Computed values

## HfGeO₄ (Cmmm, No. 65)
r2SCAN results
lattice constant a: 6.486 Å
lattice constant b: 6.623 Å
lattice constant c: 3.044 Å
density: 8.001 g/cm³
mean distance to the nearest neighbour: 1.932 Å
shortest distance between two atoms: 1.883 Å

## TiNb (110) surface (I4₁/amd, No. 141), 9.1 Å film
PBEsol results
surface energy: 2.07 J/m2